{"formula": "DyYbMg4Cd2", "sg": "P-4m2", "xc": "r2SCAN, quasi-harmonic to first order", "mean linear thermal expansion coefficient at 300 K from r2SCAN [ppm/K]": 19.0, "average Grüneisen parameter at 300 K (r2SCAN)": 1.51, "isochoric temperature derivative of pressure at 300 K from r2SCAN [MPa/K]": 2.59}
{"formula": "β-Sr2SiO4", "sg": "P21/c", "xc": "r2SCAN, quasi-harmonic to first order", "mean linear thermal expansion coefficient at 300 K from r2SCAN [ppm/K]": 10.9, "average Grüneisen parameter at 300 K (r2SCAN)": 1.31, "isochoric temperature derivative of pressure at 300 K from r2SCAN [MPa/K]": 2.90, "axial thermal expansivity along a at T = 300 K from r²SCAN [ppm/K]": 5.0, "linear thermal expansion coefficient along the b axis at 300 K (r2SCAN) [ppm/K]": 10.2, "coefficient of linear thermal expansion parallel to c at 300 K from DFT with the r2SCAN functional [ppm/K]": 16.0}